First-principles data

BHOH* → BOH* + H* on Mo(111)
functional: rev-vdW-DF2
remark: this method missed its lab check
forward activation barrier from the adsorbed reactant: 0.24 eV

reaction RuCp(CO)* → Ru(CO)* + (Cp)* on Ru(0001)
functional: r2SCAN+rVV10//rev-vdW-DF2
remark: the same calculation in rev-vdW-DF2 missed its lab check; close to its periodic image, so may depend on the cell's size; DFT didn't follow the whole path
forward activation barrier from the adsorbed reactant: 0.71 eV